First-principles data

Formula  Symmetry  Method  Result
CaCu2GeS4  I-42m  r²SCAN  ΔE_hull 65 meV per atom; cohesive energy Ec 4.06 eV atom⁻¹; density 3.74 g/cm3
LaCoP  I41md  r²SCAN  CIELAB lightness L* 71; redness (a*) 4; b* (CIELAB color) 5; CIE 1976 a,b chroma 6
Ga3Rh2Ca  Cmcm, No. 63  r²SCAN  reflectivity (450 nm) 43 %; reflectivity (550 nm) 55 %; reflectivity (633 nm) 57 %; reflectivity (650 nm) 57 %
ZnFeTa4  P4/mcc, No. 124  r²SCAN  nearest-neighbour spacing d(Fe–Fe) 2.48 Å; nearest-neighbour spacing d(Zn–Zn) 2.48 Å; minimum Ta–Fe interatomic distance 2.60 Å